Sb2Se2Te [R-3m]
functional: r2SCAN+D4
theoretical Eg (direct): 0.610 eV

BiAu3 [Pmmn]
functional: PBEsol
theoretical electronic band gap: 0.00 eV

Cu3AgO2 [R-3m], (0001) facet, 12.3 Å thick layer
functional: HSE06
theoretical electronic band gap: 2.04 eV

titanium monosilicide [Cmmm], (010) facet, 12.4 Å thick layer
functional: PBE+rVV10L
near-Fermi-level density of states (DOS, window half-width ≈ 0.2 eV): 0.678 states/eV per atom

La4As3N [Pm-3m]
functional: PBE
remark: doubtful: the cell and its end members may not have kept one structure
mixing energy relative to LaN and LaAs in the Fm-3m structure: 237.9 meV per atom

ordered K0.5Na0.5MgF3 [P4/mmm], substitutional oxygen on the fluorine site (2-fold site), 8.33% O doping
functional: mBJ
total magnetization of the cell: 1 μB
maximum atom-resolved spin moment: 0.861 μB

CuNbZrLi [Pmm2]
functional: PBE
bulk modulus K: 94 GPa

TaScBa2O6 [P4/mmm], neutral missing oxygen atom (next to 2 Sc), cell size N_atoms = 30
functional: LDA
remark: doubtful: the moment doesn't fit the electron count, so bands are partly filled on this k-mesh
total magnetization of the cell: 1.01 μB
maximum atom-resolved spin moment: 0.222 μB